Computed values

NaLiSb2F12 [R-3m] by GGA-PBE => mean atomic volume 17.3 Å^3/atom